Simulation summary

Sr$_5$Mg in P$\bar{6}$m2, No. 187 | PET-OMAD-S (machine-learned potential) | formation energy from the elements: 0.0 eV/atom
Sr2AlNbO6 in I4/m | SCAN (remark: doubtful) | formation energy from the elements: -3.4 eV/atom
MgSiAsP in I212121 | DFT-r2SCAN | formation energy from the elements: -0.5 eV/atom
PbZn$_2$SeTe$_2$ in Cm, No. 8 | MACE-MPA-0 (machine-learned potential) | formation energy from the elements: -0.4 eV/atom
Al7N3Sb4 in R3 | DFT-r2SCAN | formation energy from the elements: -0.4 eV/atom
AgBS$_2$ in I$\bar{4}$2d, No. 122 | DFT-PBEsol | formation energy from the elements: -0.3 eV/atom
ordered Mg$_{0.4}$Hg$_{0.6}$Te in I$\bar{4}$m2, No. 119 | DFT-PBEsol | formation energy from the elements: -0.4 eV/atom
Mn$_3$SnGe$_2$ in P6/mmm, No. 191 | TM | formation energy from the elements: -0.2 eV/atom